DFT results

With GGA-PBEsol, we obtain for LiNbO3-type MgTiO3 (space group R3c) (+1% biaxial strain in the (10-10) plane) an energy relative to the unstrained cell of 1.868 meV/atom and a mean in-plane stress, positive in tension of 2.906 GPa. Calculations on C40 CrSi₂ (-1.2% strain applied along the [0001] axis) with PET-OMAD-S+D3(BJ) (machine-learned potential) yield an energy relative to the unstrained cell of 1.893 meV/atom and a uniaxial stress, positive in tension of -4.504 GPa.